Computed values

| crystal | symmetry | case | theory | remark | result |
|---|---|---|---|---|---|
| Al3GaIn4P8 | Cm, monoclinic | Tl substitutional on Al (TlAl) (site 2 of 2), site fraction 1/6 | DFT-LDA | doubtful: it includes the strain energy of another functional's geometry | substitution energy 1.67 eV |
| AlIn3Sc2N6 | Pmm2, orthorhombic | neutral vacant Sc site (VSc) (site 2 of 2), relative to the pure elements, supercell of 48 atoms | SCAN+rVV10 | doubtful: it includes the strain energy of another functional's geometry | formation energy 9.62 eV |
| TiSrF5 | C2/c, monoclinic | - | r2SCANh | - | theoretical widest gap near the Fermi level 4.348 eV; theoretical gap between filled and empty levels 2.529 eV; largest spin moment on one atom 0.765 μB |
| Ni4SrP2 | Cmmm, orthorhombic | - | GGA-PBEsol | without LO-TO splitting | highest zone-center phonon 408 cm-1 |
| IrTiGe | P-6m2, hexagonal | - | r2SCAN meta-GGA | - | lattice constant a 4.252 Å; lattice constant c 2.868 Å; density 11.56 g/cm³; mean distance to the nearest neighbour 2.584 Å; shortest distance between two atoms 2.455 Å |
| ZnSr2Ba2 | Fmmm, orthorhombic | - | r2SCAN meta-GGA | - | lattice constant a 5.933 Å; lattice constant b 5.935 Å; lattice constant c 27.68 Å; density 3.512 g/cm³; mean distance to the nearest neighbour 3.791 Å; mean distance from Ba to its 13 nearest neighbours 4.064 Å |
| 4H-NbSe2 | P-6m2, hexagonal | - | HISS | - | density of states within about 0.4 eV of the Fermi level 0.605 states/eV per atom |
| PdPt2RuLa6 | R3, rhombohedral | neutral H interstitial defect (H_i), relative to the pure elements, supercell of 30 atoms | r2SCAN meta-GGA | - | formation energy -0.65 eV |
| (11-20) Ga2PdPtZr2 surface | P-6m2, hexagonal | t_film = 6.7 Å | r2SCAN+SOC | - | density of states within about 0.2 eV of the Fermi level 0.798 states/eV per atom |
| NbAlO4 | F-43m, cubic | neutral vacant Al site (VAl), supercell of 24 atoms | HSEsol | - | theoretical widest gap near the Fermi level 5.152 eV; theoretical gap between filled and empty levels 0.594 eV; net spin moment of the cell 3 μB; largest spin moment on one atom 0.650 μB |
| (001) VTi2C2 surface | C2/m, monoclinic | t_film = 11.0 Å | HSE06 hybrid DFT | - | work function 2.61 eV |
| (001) orthorhombic perovskite CoNaF3 surface | - | t_film = 10.7 Å | HISS | not the ground state | magnetic moment 0.60 μB/atom |
| AlNi3Te4Br4 | P1 | - | rev-vdW-DF2 | - | volume 23.8 Å³/atom |
| (110) RhW surface | P4/mmm, tetragonal | t_film = 5.8 Å | PBEsol+DMFT | - | largest lasting moment of a d shell in the paramagnet 0.078 μB; largest instantaneous moment of a d shell 1.276 μB; mass enhancement of the quasiparticles 1.058 |
| W3Te4 | - | film with its surfaces parallel to the (10-11) planes, thickness: approx. 14 Å | GGA-PBEsol | - | lattice constant a 7.043 Å; lattice constant b 7.043 Å; mean distance to the nearest neighbour 2.700 Å; height between the outermost atoms 12.42 Å |
| Sn2InCu2Ag3 | Pm, monoclinic | Cd substitutional on Ag (CdAg) (next to 2 Ag, 4 Cu, 2 In and 3 Sn), site fraction 1/12 | GGA-PBEsol | - | substitution energy 0.16 eV |